Calculated properties

[DFT-HSE06] tungsten molybdenum carbide WMoC [P-3m1], (10-10)-oriented surface, d_slab = 7.9 Å (remark: doubtful: it includes the strain energy of another functional's geometry): surface energy σ = 3.31 J/m^2
[DFT (LDA)] ordered In0.6Ga0.4As0.8Sb0.2 [R3m], (11-20)-oriented surface, d_slab = 6.4 Å: VBM depth below vacuum = 5.11 eV
[DFT-PBEsol] ZnInPS [R3m]: effective mass of electrons = 0.11 m_e
[DFT-r2SCAN] ordered Sc2S2.5Se0.5 [C2/m]: atomic volume = 22.2 Å^3/atom
[MS0] Pd2CuAl [I4/mmm]: density of states N(E) averaged over approximately EF ± 0.2 eV = 0.231 states/eV per atom, Fermi velocity averaged over the Fermi surface = 10.18 10⁵ m/s
[MN15] Al6AsSb5 [Cm]: theoretical largest spacing between adjacent energy levels near the Fermi level = 2.739 eV, theoretical gap between the highest occupied and lowest unoccupied levels = 2.739 eV
[MEAM (force field)] TiV3 [P4/nmm], (100) surface, 6.0 Å film: surface energy σ = 2.79 J/m^2
[DFT-r2SCAN] Ca-Au-Ga compound Ca4AuGa3 [Pmm2], neutral gold antisite on the gallium site (site 2 of 3), 32-atom simulation cell: density of states N(E) averaged over approximately EF ± 0.4 eV = 0.652 states/eV per atom
[DFT-PBEsol] Li2BaAsP [Fmm2]: atomic volume = 20.6 Å^3/atom
[DFT-PBEsol] lanthanum iron oxide La3FeO6 [Cmc2_1], nitrogen substituting for oxygen (site 3 of 4), 8.33% N-doped: total spin magnetic moment of the cell = 9 μB, largest atomic spin magnetic moment = 3.738 μB
[DFT-r2SCAN] cadmium zinc oxide CdZn5O6 [P31m], neutral cadmium antisite on the zinc site (site 2 of 2), 36-atom simulation cell, with respect to the elemental phases: E_form = 1.04 eV
[rVV10] yttrium indium selenide YInSe3 [R3m]: elastic stiffness coefficient c13 = 20.22 GPa, elastic stiffness coefficient c33 = 52.69 GPa, elastic stiffness coefficient c44 = 12.93 GPa, Poisson's ratio from the Hill-averaged bulk and shear moduli = 0.295
[DFT (LDA)] Ir-Rh-Zn-Ga compound IrRhZnGa [F-43m]: theoretical VBM–CBM gap = 0.00 eV
[DFT-PBEsol] CsYbS2 [R-3m], As substituting for S, 1 in 14 (remark: 4f levels left out; 4f moments left out): total spin magnetic moment of the cell = 0.998 μB, largest atomic spin magnetic moment = 0.277 μB
[DD-RSH-CAM] LiNbO3-type zinc tin trioxide [R3c], carbon substituting for oxygen, substitution level 1/24: theoretical largest spacing between adjacent energy levels near the Fermi level = 3.365 eV, theoretical gap between the highest occupied and lowest unoccupied levels = 3.365 eV, total spin magnetic moment of the cell = 2 μB, largest atomic spin magnetic moment = 0.807 μB; vs measured: undoped ZnSnO3 (R3c): band gap 3.4 eV
[DFT-PBEsol] Pt-Al compound Pt3Al [I4/mcm], titanium substituting for aluminum, substitution level 1/8: density of states N(E) averaged over approximately EF ± 0.4 eV = 0.542 states/eV per atom
[DFT-r2SCAN] zirconium tantalum selenide Zr2TaSe6 [P-1]: density of states N(E) averaged over approximately EF ± 0.4 eV = 0.330 states/eV per atom
[DFT-PBEsol] triclinic copper(II) tungstate [P-1], scandium substituting for tungsten, substitution level 1/4 (remark: not the ground state; doubtful: the moment doesn't fit the electron count, so bands are partly filled on this k-mesh): density of states N(E) averaged over approximately EF ± 0.4 eV = 0.319 states/eV per atom, spin polarisation in the vicinity of the Fermi level = -13.29 %, total spin magnetic moment of the cell = 2.24 μB, largest atomic spin magnetic moment = 0.765 μB
[AM05] lanthanum bismuth oxide La2BiO2 [I4/mmm], fluorine substituting for oxygen, substitution level 1/10: density of states N(E) averaged over approximately EF ± 0.4 eV = 0.174 states/eV per atom
[DFT-HSE06] Cu2InAlS2Se2 [C2], (100) surface, 11.0 Å film: VBM depth below vacuum = 5.45 eV
[DFT-HSE06] calcium lanthanum palladium germanide CaLaPd4Ge2 [P-6m2], tin substituting for germanium, substitution level 1/8: substitution energy E_sub = -0.09 eV
[DFT-PBEsol] Hf-Fe compound Hf2Fe7 [C2/m], neutral iron vacancy (site 1 of 3), 36-atom supercell, Hf-rich conditions: E_form = 2.19 eV
[HISS] Ag2In2GeO6 [C2/m], (110)-oriented surface, d_slab = 9.4 Å: theoretical VBM–CBM gap = 2.60 eV
[BEEF-vdW] Cd4Zn2S5Se [P3m1], neutral cadmium vacancy (site 4 of 4), 36-atom simulation cell (remark: doubtful: the moment doesn't fit the electron count, so bands are partly filled on this k-mesh): total spin magnetic moment of the cell = 1.111 μB, largest atomic spin magnetic moment = 0.147 μB
[WC] rock-salt yttrium mononitride, lead substituting for yttrium, substitution level 1/16 (remark: doubtful): total spin magnetic moment of the cell = 0.379 μB, largest atomic spin magnetic moment = 0.062 μB
[DFT-r2SCAN] Li-Ce-Bi compound Li3CeBi2 [P-3m1], (10-10)-oriented surface, d_slab = 12.1 Å: surface energy σ = 0.87 J/m^2
[SOGGA] Ag-Cu-Al compound AgCuAl [P2_1/m], (001)-oriented surface, d_slab = 8.2 Å: theoretical VBM–CBM gap = 0.00 eV
[DFT (LDA)] La5PSe4 [I4/mmm], neutral P interstitial, 30-atom cell, from the pure elements (remark: doubtful: it includes the strain energy of another functional's geometry): E_form = 0.97 eV
[DFT-PBEsol] CuIn2AsSe2 [I-4m2], (100)-oriented surface, d_slab = 6.3 Å: surface energy σ = 0.53 J/m^2
[DFT-HSE06] Mg-Au-Zn compound MgAuZn2 [I-4m2], (100)-oriented surface, d_slab = 8.1 Å (remark: doubtful): work function = 4.01 eV
[DFT-r2SCAN] c-trizirconium tetranitride [I-43d], yttrium substituting for zirconium, substitution level 1/12: lattice parameter a = 6.803 Å, average distance from the impurity site to the 8 nearest atoms = 2.427 Å, per-atom volume change ΔV/V0 = 1.200 %
[DFT-r2SCAN] InAl5As2Sb4 [P3m1]: lattice parameter a = 4.295 Å, cell parameter along the c axis = 21.09 Å